With r²SCAN, we obtain for an O atom (bonded to 2 In and 1 Ga; 3.94 Å from the defect) at an O vacancy (charge 0; the missing O was bonded to 1 In and 3 Zn; nearest metals Zn at 1.8 Å, In at 1.9 Å, Zn at 2.3 Å and Zn at 2.7 Å) in low-density non-crystalline InGaZnO4 (mass density 5.24 g/cm³) (remark: not checked against measurements; a learned potential made the glass; with the core hole its sign may differ) an O 1s binding energy shift in the initial-state approximation, relative to the O mean in the pristine film of -0.03 eV and a ΔE_B(O 1s, initial state) with respect to the same site in the defect-free cell of -0.04 eV.